DFT results

r²SCAN+rVV10 on rescaled r²SCAN geometries gives the bound vacancy–fluorine pair in hexagonal Re (P6₃/mmc) (F next to 3 Re, including the vacancy's formation, F taken from HF with release of H2) (remark: not checked against measurements) a solution energy without ZPE correction of 4.33 eV and a ΔE_sol (with r2SCAN ZPE correction) of 4.27 eV.

optB86b-vdW on r²SCAN geometries gives Ca on Si's site in TiSi (Pnma) (remark: not checked against measurements) a Ca impurity formation energy, referenced to bulk Ca and bulk Si of 4.76 eV.

r²SCAN gives an extra Fe atom in amorphous HfO2 (charge -1, Fermi level at mid-gap, mean over cells' lowest sites) (remark: not checked against measurements; a learned potential made the glass; charge or spin leaves the guest in some cells; the glass settled further in some cells) an insertion energy relative to bulk Fe of 4.01 eV and a dissolution energy with respect to a free Fe atom of -0.61 eV.

r²SCAN predicts that Bi replacing W (BiW) in tetragonal Si₂W (I4/mmm) (rich limits set by the pure elements or spontaneous vacancies, ignoring other compounds) (remark: not checked against measurements; may not be converged with the cell's size) has a solution energy of Bi under W-rich conditions, relative to bulk Bi of 8.49 eV and a solution energy of Bi under Si-rich conditions, relative to bulk Bi of 7.56 eV.

RPBE on r²SCAN geometries predicts that a substitutional Sc dopant (ScW) in cubic W (Pm3̄n) (the lowest of the inequivalent sites) (remark: not checked against measurements) has a heat of solution of Sc from bulk scandium of 0.67 eV.

PBEsol on r²SCAN geometries predicts that Rh replacing Pt (RhPt) in cubic Al₂Pt (Fm3̄m) (remark: not checked against measurements) has a Rh impurity formation energy, referenced to bulk Rh and bulk Pt of 0.73 eV.

RPBE on r²SCAN geometries predicts that Mg replacing Ti (MgTi) in orthorhombic Si₂Ti (Cmcm) (rich limits set by the pure elements or spontaneous vacancies, ignoring other compounds) (remark: not checked against measurements) has a solution energy of Mg under Ti-rich conditions, relative to bulk Mg of 2.58 eV and a solution energy of Mg under Si-rich conditions, relative to bulk Mg of 1.20 eV.

r²SCAN gives Os at an interstitial site (Osᵢ) in hexagonal NbSi₂ (P6₂22) (remark: not checked against measurements) a heat of solution of Os from bulk osmium of 3.04 eV.

r²SCAN predicts that Au replacing Ni (AuNi) in trigonal Al₃Ni₂ (P3̄m1) (rich limits set by the pure elements or spontaneous vacancies, ignoring other compounds) (remark: not checked against measurements) has a solution energy of Au under Ni-rich conditions, relative to bulk Au of 0.72 eV and a solution energy of Au under Al-rich conditions, relative to bulk Au of -0.88 eV.

r²SCAN gives an Zn atom inserted into amorphous La₂O₃ (charge 0, mean over cells' lowest sites) (remark: not checked against measurements; a learned potential made the glass; charge or spin leaves the guest in some cells; the glass settled further in some cells) an insertion energy relative to bulk Zn of 1.22 eV and a dissolution energy with respect to a free Zn atom of -0.26 eV.

optB86b-vdW on r²SCAN geometries gives Ag on N's site in NbN (P-6m2) (rich limits set by the pure elements or spontaneous vacancies, ignoring other compounds) (remark: not checked against measurements) a solution energy of Ag under Nb-rich conditions, relative to bulk Ag of 8.72 eV and a solution energy of Ag under N-rich conditions, relative to bulk Ag of 11.39 eV.

optB86b-vdW on r²SCAN geometries gives Os replacing Si (OsSi) in hexagonal Si₃Ti₅ (P6₃/mcm) (remark: not checked against measurements) an Os impurity formation energy, referenced to bulk Os and bulk Si of 1.77 eV.

r²SCAN gives Au replacing Mo (AuMo) in hexagonal CMo (P6̄m2) (remark: not checked against measurements) an Au impurity formation energy, referenced to bulk Au and bulk Mo of 5.03 eV.

rev-vdW-DF2 on r²SCAN+rVV10 geometries predicts that one triplet O2 molecule in amorphous ZrSiO4 (at one cell's lowest site, centred 2.42 Å from the nearest atom of the undisturbed glass, closest contact O to O 2.60 Å) (remark: not checked against measurements; a learned potential made the glass; the search can miss sites where the gas takes an electron or reacts) has an incorporation energy E_inc (free-gas reference, negative means bound) of 0.18 eV.

HSE06 on r²SCAN geometries gives an additional Sb atom in organosilicate glass (SiCOH) containing one CH3 group for every three Si (charge +1, Fermi level at mid-gap, mean over cells' lowest sites) (remark: not checked against measurements; the glass is a bond-switching model) a dissolution energy with respect to a free Sb atom of 0.17 eV.

PBEsol on r²SCAN geometries gives an Mo atom inserted into amorphous ZrSiO₄ (charge +1, Fermi level at mid-gap, mean over cells' lowest sites) (remark: not checked against measurements; a learned potential made the glass) an insertion energy relative to bulk Mo of 2.94 eV and a dissolution energy with respect to a free Mo atom of -4.18 eV.